Calculated properties

a-InGaO (In:Ga = 3:1), O atom (bonded to 2 In and 2 Ga; to 1 In and 2 Ga without the defect; 3.97 Å from the defect) at an O vacancy holding one H (charge -1; as H on metal; the missing O was bonded to 2 In and 1 Ga; nearest metals In at 2.0 Å, In at 2.0 Å, In at 3.4 Å, In at 3.4 Å and In at 3.5 Å) by r²SCAN (remark: such values missed their lab check; a learned potential made the glass; metals trap two of the electrons, and in HSE06 such forms are almost never as stable as charge +1) -> ¹⁷O NMR quadrupolar coupling parameter C_Q 2.29 MHz, ηQ 0.84
CaF2-type cobalt disilicide, silver substituting for cobalt complexed with a cobalt monovacancy (AgCo–VCo), in the lowest-energy configuration along its migration path by RPBE (remark: not checked against measurements) -> relaxation volume ΔV_rel 7.0 Å3
gaseous ZrCl3(SMe), name: trichloro(methanethiolato)zirconium by ωB97M-V without VV10//ωB97X-D3(BJ) (remark: not checked against measurements) -> mean static electronic polarizability volume α′ 17.3 Å3
bixbyite In2O3 (Ia-3), Pb on In's site, in its lowest form at each charge by HSE (remark: not checked against measurements) -> lowest principal value of the elastic dipole tensor for q = +1, EF = E_VBM (positive = expansive) 2.5 eV, intermediate principal value of the elastic dipole tensor (positive = expansive) for charge state +1, Fermi level at the VBM 2.8 eV, largest eigenvalue of the defect force-dipole tensor at charge +1, with the Fermi level at the valence band edge (positive when the defect expands the lattice) 3.4 eV
the gas-phase dissociative electron attachment e⁻ + TaCl5(NHMe2) → TaCl4(NHMe2) + Cl⁻ by r2SCAN-D4//ωB97X-D3(BJ) (remark: not checked against measurements) -> thermochemical onset at 0 K 0.29 eV
gas-phase dissociation Si(nPr)(OMe) → Si(OMe) + nPr by PBE0-D3(BJ)//ωB97X-D3(BJ) (remark: not checked against measurements) -> bond dissociation energy (BDE) at 0 K 2.85 eV
5-atom W cluster on CH3-terminated Si(111), with one CH3 per top-layer Si atom, lowest total energy among the structures sampled, no cluster-surface reaction by GGA-PBEsol (remark: the same calculation in r2SCAN+rVV10 missed its lab check; rests on an intact structure that is metastable against reacting with the surface) -> −E_form per atom of the adsorbed cluster, relative to isolated adatoms (positive = stable) 4.86 eV, reaction energy for cluster(N) → cluster(N−1) + isolated adatom, all adsorbed 7.18 eV, E_frag (3 + 2 atoms, fragments adsorbed) 7.45 eV
reaction cyclo[CCHCHCHCH]* → CHCHCHCHC* on Al/Rh-terminated RhAl(110) by rev-vdW-DF2 (remark: the saddle has no imaginary mode on a rigid slab) -> transition-state C–C bond length for the bond being broken 2.51 angstrom, transition-state net Bader charge of the adsorbate -1.29 e, ZPVE correction to the forward barrier height -0.09 eV
a-InZnO (In:Zn = 1:2), In atom (bonded to 6 O at 2.10 to 2.40 Å), defect-free, melt-quenched sample 2 by LAK on r2SCAN geometries (remark: such values missed their lab check, which had only other elements; a learned potential made the glass) -> ¹¹⁵In quadrupolar coupling constant C_Q -220 MHz
gas-phase reaction cyclo[C(CH(CH3)2)CH2CH2CH(CH3)CH2CH] → cyclo[C(CH(CH3)2)CH2CH2CH(CH3)CHCH] + H by RPBE//PBE0-D3(BJ) (remark: not checked against measurements) -> ΔH_298K of reaction 313.9 kJ mol⁻¹
Cl substitutional at the Se site of freestanding single-layer 2H-MoSe2 by HSE (remark: a lower bound, as the guest's own compounds aren't counted; not checked against measurements) -> E_form of the neutral defect, Mo-rich, Cl reference: Cl2 gas -0.12 eV, E_form of the neutral defect, Se-rich, Cl reference: Cl2 gas 1.04 eV
interfacial H in the Ir(111)/N-TiN(111) coincidence interface (N-terminated TiN), substituting for Ir 1.5 Å from the interface plane, one solute atom per 1.02 nm², matched at 16:13 surface cells, rotated by 13.9°, TiN strained by 0.8% and 0.8% by r²SCAN (remark: not checked against measurements; an idealized interface, with no sites tried inside the TiN; the solute relaxes over 1 Å off that site) -> segregation energy relative to an interstitial site in bulk Ir (negative = favorable segregation) -0.77 eV
theta-tantalum mononitride (P-6m2), tantalum-vacancy-assisted migration of tantalum-site titanium, path: the lowest for long-range travel within one plane by r²SCAN (remark: not checked against measurements) -> diffusion barrier 3.59 eV, migration volume (positive if pressure raises the barrier) 2.9 Å3, strain derivative of the migration barrier for biaxial strain in the (001) plane (tensile positive) -164 meV/%, lower limit over orientations of the slope of hopping barrier versus tensile strain, uniaxial loading along [100] -113 meV/%, maximum strain derivative of the migration barrier over orientations, uniaxial stress along [100] (tensile strain positive) 51 meV/%
gaseous AlCl2(OH2)⁻, singlet, in loosely held pieces, anion of: aquadichloroaluminium by ωB97X-D3(BJ) -> q_Hirshfeld(Al) -0.10 e, Hirshfeld atomic charge of each Cl -0.38 e
reduced-density amorphous InGaZnO4 (ρ = 5.24 g cm⁻³), O atom (of a hydroxyl; neighbours Zn at 2.12 Å (which has 4 O), In at 2.25 Å (5 O), In at 2.40 Å (6 O); H at 0.970 Å; 0.97 Å from the defect) at interstitial H (charge +1; as a hydroxyl; nearest metals In at 2.8 Å, Zn at 2.9 Å, In at 3.0 Å, Zn at 3.0 Å and In at 3.1 Å), spectrum broadened by 1 eV, photon energies calibrated using the experimental ZnO peak by r2SCAN with a full core hole (remark: such values missed their lab check; a learned potential made the glass; includes a lasting rearrangement of the glass) -> leading-edge position of the O K-edge XAS at σ_abs = 0.25 Mb 532.95 eV, O K-edge XAS centroid (528–548 eV) 539.11 eV, X-ray absorption peak energy Ep (O K edge, 1st of 3 peaks) 535.6 eV, E_peak (O K-edge XAS, 2nd of 3 peaks) 537.9 eV, O K-edge photoabsorption peak location (no. 3 of 3) 543.9 eV
polar orthorhombic (Pca21) HfO2 with Sc on 12.5% of the cation sites and compensating vacancies on 3.12% of the O sites, (111) film at +2% biaxial strain, one quasi-random Hf28Sc4O62 cell by GGA-PBEsol (remark: not checked against measurements) -> mean strain-clamped static permittivity, electronic plus ionic 24.7, film k value (static, out-of-plane, fixed strain) 23.3, average high-frequency dielectric constant ε∞ 5.05, static dielectric tensor component ε11 at fixed strain, with 1 along the long axis a 21.7, constant-strain static dielectric constant, b-axis component 25.4, static dielectric constant along the polar c axis at fixed strain 27.1
baddeleyite-type hafnia, hafnium monovacancy complexed with a hydrogen interstitial (V_Hf–H_i), charge -1, at a 3-fold site of O, C1 symmetry, atom: the defect's O, with 1 O and 2 Hf as neighbours by r²SCAN (remark: the structure may be metastable in r2SCAN; the structure changed as it relaxed) -> Einstein frequency along the stiffest axis (all other atoms fixed) 716 cm^-1, middle principal Einstein frequency of the atom with the rest of the lattice held fixed 552 cm^-1, ν̃_E (softest axis, all other atoms fixed) 278 cm^-1
3C-SiC (F-43m) with Te on 3.12% of the C sites (1.5×10²¹ cm⁻³), periodic array of neutral dopants, at the undoped r2SCAN lattice, no spin-orbit coupling by r²SCAN (remark: the same calculation in HSE06 missed its lab check) -> optical effective mass of the undoped host in the rigid-band approximation at the same electron concentration 0.413 m₀, unscreened Drude plasma frequency of the pure host with equivalent rigid-band electron doping 3.18 eV
zb-AlN:Er with Er on 8.33% of cation sites, unstressed, disorder represented by a single Al44Er4N48 quasirandom cell by r2SCAN+rVV10 (remark: not checked against measurements) -> ΔE vs. wurtzite (B4) 59.7 meV per formula unit
interstitial-type H defect near the boundary of non-crystalline HfO2 on non-crystalline SiO2, z = 0.5 Å into a-SiO2 (z = 0 at interface 2), nearest bonded atoms 1 O at q = +1 and 1 Si at q = -1, εF = ε_VBM of a-HfO2, μ set by molecular H2 by r²SCAN (remark: one site in one model; not checked against measurements) -> formation energy for a defect charge of +1 -2.64 eV, formation energy for a defect charge of -1 3.85 eV
disordered RuO2 adlayer on Ru(0001) with surface OH coverage of 3.8 per nm² (model of native RuOx on Ru), reaction OH* + BuSH → SBu* + H2O (BuSH = butanethiol), 1.57 nm² supercell by r2SCAN+rVV10 (remark: one patch of a glass that a learned potential made) -> H–O separation at the saddle point for the bond that forms 1.47 angstrom, Ru–S separation at the saddle point for the bond that forms 2.61 angstrom, S–H separation at the saddle point for the bond that breaks 1.46 angstrom, Ru–O separation at the saddle point for the bond that breaks 1.98 angstrom, lower bound on the saddle-point imaginary frequency 236 cm^-1, zero-point vibrational energy (ZPVE) correction to the transition-state energy vs separated reactants 0.02 eV
1T-hafnium disulphide, germanium substituting for hafnium (GeHf) by r2SCAN+rVV10 -> nearest-neighbor Ge-S distance (charge state -2) 2.55 angstrom, displacement of Ge from the lattice site in charge state -2 0.01 angstrom
the aqueous cleavage of the Si-O bond of Si(OH)F2-OSiH3 (a cluster model of SiO2) by F⁻ with NH4⁺, 3 further explicit waters, etchant at 1 mol/L, its parts already together, associative path by DLPNO-CCSD(T)/CBS//B3LYP-D4 plus ωB97M-V/SMD solvation (remark: this method missed its lab check) -> activation free energy at 25 °C (largest rise from the reactants or any earlier minimum) 73.5 kJ mol⁻¹, log10(k_Eyring/s⁻¹) per bond at 25 °C with 1 mol/L pre-associated etchant -0.1
a-InGaZnO (In:Ga:Zn = 2:2:1), O atom (bonded to 3 In and 1 Zn at 2.05 to 2.18 Å), defect-free, melt-quenched sample 8 by LAK on r2SCAN geometries (remark: such values missed their lab check; a learned potential made the glass) -> ¹⁷O NMR quadrupolar coupling parameter C_Q -2.08 MHz